Simulation summary

gaseous V(vinyl)4; PBE0-D3(BJ); V-C bond distance, center to ligand: 1.997 Å; q(V) of the central atom, IAO: 1.27 e; q_Bader(V), central atom: 1.76 e
gaseous VMeCl3; PBE0-D3(BJ); V-C bond distance, center to ligand: 1.977 Å; smallest V-Cl interatomic distance, central atom to ligand: 2.130 Å; longest V-Cl bond length, centre to ligand: 2.141 Å; q(V) of the central atom, IAO: 1.21 e; q_Bader(V), central atom: 1.81 e